Simulation summary

| Formula | Space group | Theory | Volume [A^3/atom] |
|---|---|---|---|
| Au2ZnGa2 | P63/mmc | r2SCAN meta-GGA | 18.6 |
| Ag₃Mg₂Ba | Cmcm | r2SCAN meta-GGA | 25.1 |